According to PBE0-D3(BJ)//ωB97X-D3(BJ), the gas-phase reaction HfCpCl3 + Si(OH)(OSiH3)3 → Hf(OSi(OSiH3)3)CpCl2 + HCl (second reactant: a molecular model of a lone silanol; surface modeled: silica) (remark: not checked against measurements; the saddle lies below the separated products) has an enthalpic barrier at 298 K from infinitely separated reactants along the singlet reaction path of -11.8 kJ/mol.

According to ωB97M-V//ωB97X-D3(BJ), the gas-phase reaction Mo(CO)5 + Si(OH)(CH3)(OSiH3)2 → MoH(OSi(CH3)(OSiH3)2)(CO)5 (second reactant: a molecular model of a silanol beside a methyl; surface modeled: a low-k organosilicate) (remark: not checked against measurements) has an enthalpic barrier at 298 K from infinitely separated reactants along the singlet reaction path of 62.8 kJ/mol.

At the PBE0-D3(BJ)//ωB97X-D3(BJ) level, the gas-phase abstraction Ni(tmeda)Cl2 + H → Ni(CH3N(CH2)CH2CH2N(CH3)CH3)Cl2 + H2 (tmeda: tetramethylethylenediamine) (remark: the same calculation in ωB97M-V missed its lab check on activation energies; spin-contaminated) shows an activation enthalpy ΔH‡ at 298 K for the doublet pathway from isolated reactants of 39.4 kJ/mol.

According to PBE0-D3(BJ)//ωB97X-D3(BJ), the gas-phase reaction SiCl(CH3)3 + SiH3OSiOSiH3 → Si(CH3)3(SiCl(OSiH3)2) (second reactant: a molecular model of a twofold Si, which is a silylene; surface modeled: silica) (remark: not checked against measurements) has an enthalpic barrier at 298 K from infinitely separated reactants along the singlet reaction path of 43.6 kJ/mol.